Task: estimate the LC-ωPBE-D3(BJ)/SMD//B3LYP-D4 with no outer waters result for the aqueous conversion of [Sn(NO3)(OH)3(H2O)2] (octahedral, singlet, ligand bound by 1 O) to [Sn(NO3)(OH)3(H2O)] (trigonal bipyramidal, singlet, ligand bound by 1 O) (balanced by liquid water; ligand, in any protonation state: nitrate) (remark: not checked against measurements).
Answer: standard Gibbs energy change at 25 °C 6.4 kJ/mol

Task: estimate the LC-ωPBE-D3(BJ)/SMD//B3LYP-D4 with no outer waters result for the aqueous conversion of [CuI(H2O)4]⁺ (square pyramidal, doublet) to [CuI(H2O)5]⁺ (octahedral, doublet) (balanced by liquid water) (remark: not checked against measurements).
Answer: standard Gibbs energy change at 25 °C 7.3 kJ/mol

Task: estimate the LC-ωPBE-D3(BJ)/SMD//B3LYP-D4 with no outer waters result for the aqueous conversion of [Cu(C2H4NO2)2]⁻ (distorted T-shaped, singlet, ligand bound by 2 amine N and 1 carboxyl O) to [Cu(C2H4NO2)2]⁻ (seesaw, singlet, ligand bound by 2 amine N and 2 carboxyl O) (ligand, in any protonation state: glycinate) (remark: not checked against measurements).
Answer: standard Gibbs energy change at 25 °C -1.8 kJ/mol

Task: estimate the r2SCAN-D4/SMD//B3LYP-D4 with no outer waters result for the aqueous conversion of [Ru(C2H4N4)(H2O)5]³⁺ (octahedral, doublet, ligand bound by 1 ring N, protonated at ring N) to [Ru(C2H5N4)(OH)(H2O)4]³⁺ (octahedral, doublet, ligand bound by 1 ring N, protonated at ring N ×2) (balanced by liquid water; ligand, in any protonation state: 3-amino-1,2,4-triazole) (remark: not checked against measurements).
Answer: standard Gibbs energy change at 25 °C -2.4 kJ/mol

Task: estimate the ωB97M-V/SMD//B3LYP-D4 with no outer waters result for the aqueous conversion of [MoO2(C2H3O2)(OH)(H2O)2] (distorted octahedral, singlet, ligand bound by 1 carboxyl O) to [MoO2(C2H3O2)(OH)(H2O)] (octahedral, singlet, ligand bound by 2 carboxyl O) (balanced by liquid water; ligand, in any protonation state: acetate) (remark: not checked against measurements).
Answer: standard Gibbs energy change at 25 °C -13.1 kJ/mol

Q: What does PBE0-D3(BJ)/SMD//B3LYP-D4 with no outer waters give for the aqueous conversion of [NbO(OH)(H2O)4]²⁺ (distorted octahedral, singlet) to [Nb(OH)3(H2O)3]²⁺ (octahedral, singlet) (balanced by liquid water) (remark: not checked against measurements)?
A: The standard Gibbs energy change at 25 °C is 3.8 kJ/mol.

Task: estimate the LC-ωPBE-D3(BJ)/SMD//B3LYP-D4 with no outer waters result for the aqueous conversion of [Co(NCS)(H2O)5]⁺ (octahedral, quartet, ligand bound by 1 N) to [Co(NCS)(H2O)4]⁺ (trigonal bipyramidal, quartet, ligand bound by 1 N) (balanced by liquid water; ligand, in any protonation state: thiocyanate) (remark: not checked against measurements).
Answer: standard Gibbs energy change at 25 °C 12.1 kJ/mol

Task: estimate the r2SCAN-D4/SMD//B3LYP-D4 with no outer waters result for the aqueous conversion of [Fe(C6H5N3)(H2O)5]³⁺ (octahedral, sextet, ligand bound by 1 ring N, protonated at ring N) to [Fe(C6H5N3)(H2O)6]³⁺ (capped trigonal prismatic, sextet, ligand bound by 1 ring N, protonated at ring N) (balanced by liquid water; ligand, in any protonation state: benzotriazole) (remark: not checked against measurements).
Answer: standard Gibbs energy change at 25 °C 32.8 kJ/mol

Q: What does LC-ωPBE-D3(BJ)/SMD//B3LYP-D4 with no outer waters give for the aqueous conversion of [Mg(NH3)(OH)(H2O)4]⁺ (octahedral, singlet) to [Mg(NH3)(OH)(H2O)2]⁺ (tetrahedral, singlet) (balanced by liquid water) (remark: not checked against measurements)?
A: The standard Gibbs energy change at 25 °C is 11.5 kJ/mol.

Task: estimate the PBE0-D3(BJ)/SMD//B3LYP-D4 with no outer waters result for the aqueous conversion of [Zr(H2NSO3)(OH)3(H2O)3] (capped octahedral, singlet, ligand bound by 1 sulfuryl O) to [Zr(H2NSO3)(OH)3(H2O)2] (octahedral, singlet, ligand bound by 1 sulfuryl O) (balanced by liquid water; ligand, in any protonation state: sulfamate) (remark: not checked against measurements).
Answer: standard Gibbs energy change at 25 °C -21.2 kJ/mol

Task: estimate the ωB97M-V/SMD//B3LYP-D4 with 12 explicit outer waters and a learned potential's vibrations result for the aqueous conversion of [In(C2H3N3)(H2O)5]³⁺ (octahedral, singlet, ligand bound by 1 ring N, protonated at ring N) to [In(C2H3N3)(H2O)6]³⁺ (pentagonal bipyramidal, singlet, ligand bound by 1 ring N, protonated at ring N) (balanced by liquid water; ligand, in any protonation state: 1,2,3-triazole) (remark: not checked against measurements; unsure by about 10 kJ/mol).
Answer: standard Gibbs energy change at 25 °C 36.0 kJ/mol

Task: estimate the r2SCAN-D4/SMD//B3LYP-D4 with no outer waters result for the aqueous conversion of [Ce(OH)(H2O)7]³⁺ (dodecahedral, singlet) to [Ce(OH)(H2O)6]³⁺ (pentagonal bipyramidal, singlet) (balanced by liquid water) (remark: not checked against measurements).
Answer: standard Gibbs energy change at 25 °C 17.5 kJ/mol

Q: What does r2SCAN-D4/SMD//B3LYP-D4 with no outer waters give for the aqueous conversion of [Ti(C2H5O2)(OH)3] (distorted trigonal bipyramidal, singlet, ligand bound by 1 alcohol O and 1 alcohol OH, protonated at coordinated alcohol O) to [Ti(C2H5O2)(OH)3(H2O)2] (octahedral, singlet, ligand bound by 1 alcohol O, protonated at alcohol O) (balanced by liquid water; ligand, in any protonation state: ethylene glycol) (remark: not checked against measurements)?
A: The standard Gibbs energy change at 25 °C is 23.3 kJ/mol.

Q: What does ωB97M-V/SMD//B3LYP-D4 with no outer waters give for the aqueous conversion of [Cu(NO3)(OH)(H2O)3] (square pyramidal, doublet, ligand bound by 1 O) to [Cu(NO3)(OH)(H2O)4] (octahedral, doublet, ligand bound by 1 O) (balanced by liquid water; ligand, in any protonation state: nitrate) (remark: not checked against measurements)?
A: The standard Gibbs energy change at 25 °C is 10.6 kJ/mol.

Task: estimate the ωB97M-V/SMD//B3LYP-D4 with 12 explicit outer waters and a learned potential's vibrations result for the aqueous conversion of [ScCl(H2O)7]²⁺ (square antiprismatic, singlet) to [ScCl(H2O)5]²⁺ (octahedral, singlet) (balanced by liquid water) (remark: not checked against measurements; unsure by about 10 kJ/mol).
Answer: standard Gibbs energy change at 25 °C 1.0 kJ/mol

Task: estimate the ωB97M-V/SMD//B3LYP-D4 with 12 explicit outer waters and a learned potential's vibrations result for the aqueous conversion of [BiF2(H2O)5]⁺ (pentagonal bipyramidal, singlet) to [BiF2(H2O)3]⁺ (square pyramidal, singlet) (balanced by liquid water) (remark: not checked against measurements; unsure by about 10 kJ/mol).
Answer: standard Gibbs energy change at 25 °C 21.0 kJ/mol

Q: What does ωB97M-V/SMD//B3LYP-D4 with no outer waters give for the aqueous conversion of [Ti(C6H5O)(OH)3(H2O)] (distorted trigonal bipyramidal, singlet, ligand bound by 1 phenolic O) to [Ti(C6H6O)(OH)4] (trigonal bipyramidal, singlet, ligand bound by 1 phenolic OH) (balanced by liquid water; ligand, in any protonation state: phenolate) (remark: not checked against measurements)?
A: The standard Gibbs energy change at 25 °C is 14.4 kJ/mol.

Task: estimate the r2SCAN-D4/SMD//B3LYP-D4 with no outer waters result for the aqueous conversion of [Ga(C2HO4)(H2O)5]²⁺ (octahedral, singlet, ligand bound by 1 carboxyl O, protonated at carboxyl O) to [Ga(C2HO4)(H2O)4]²⁺ (octahedral, singlet, ligand bound by 2 carboxyl O, protonated at carboxyl O) (balanced by liquid water; ligand, in any protonation state: oxalate) (remark: not checked against measurements).
Answer: standard Gibbs energy change at 25 °C 3.1 kJ/mol

Q: What does r2SCAN-D4/SMD//B3LYP-D4 with no outer waters give for the aqueous conversion of [Mn(C2H4NO2)(H2O)4]⁺ (octahedral, sextet, ligand bound by 1 amine N and 1 carboxyl O) to [Mn(C2H4NO2)(H2O)5]⁺ (capped trigonal prismatic, sextet, ligand bound by 1 amine N and 1 carboxyl O) (balanced by liquid water; ligand, in any protonation state: glycinate) (remark: not checked against measurements)?
A: The standard Gibbs energy change at 25 °C is 16.9 kJ/mol.

Task: estimate the r2SCAN-D4/SMD//B3LYP-D4 with no outer waters result for the aqueous conversion of [CrF4(OH)(H2O)]²⁻ (octahedral, quartet) to [CrF4(OH)]²⁻ (square pyramidal, quartet) (balanced by liquid water) (remark: not checked against measurements).
Answer: standard Gibbs energy change at 25 °C 24.4 kJ/mol

Task: estimate the PBE0-D3(BJ)/SMD//B3LYP-D4 with no outer waters result for the aqueous conversion of [Sr(C2O4)(H2O)6] (square antiprismatic, singlet, ligand bound by 2 carboxyl O) to [Sr(C2O4)(H2O)6] (capped octahedral, singlet, ligand bound by 1 carboxyl O) (ligand, in any protonation state: oxalate) (remark: not checked against measurements).
Answer: standard Gibbs energy change at 25 °C 5.5 kJ/mol

Task: estimate the LC-ωPBE-D3(BJ)/SMD//B3LYP-D4 with no outer waters result for the aqueous conversion of [Bi(C2H5NO2)(OH)(H2O)3]²⁺ (distorted pentagonal pyramidal, singlet, ligand bound by 2 carboxyl O, protonated at amine N) to [Bi(C2H4NO2)(H2O)5]²⁺ (pentagonal bipyramidal, singlet, ligand bound by 1 amine N and 1 carboxyl O) (balanced by liquid water; ligand, in any protonation state: glycinate) (remark: not checked against measurements).
Answer: standard Gibbs energy change at 25 °C 10.8 kJ/mol

Q: What does ωB97M-V/SMD//B3LYP-D4 with no outer waters give for the aqueous conversion of [Ga(C3H10N2)(H2O)4]³⁺ (octahedral, singlet, ligand bound by 2 amine N) to [Ga(C3H11N2)(OH)(H2O)4]³⁺ (octahedral, singlet, ligand bound by 1 amine N, protonated at amine N) (balanced by liquid water; ligand, in any protonation state: 1,3-diaminopropane) (remark: not checked against measurements)?
A: The standard Gibbs energy change at 25 °C is 8.7 kJ/mol.

Q: What does ωB97M-V/SMD//B3LYP-D4 with 12 explicit outer waters and a learned potential's vibrations give for the aqueous conversion of [FeF4(H2O)2]²⁻ (octahedral, quintet) to [FeF4]²⁻ (tetrahedral, quintet) (balanced by liquid water) (remark: not checked against measurements; unsure by about 10 kJ/mol; a structure keeps a stray imaginary mode)?
A: The standard Gibbs energy change at 25 °C is 1.0 kJ/mol.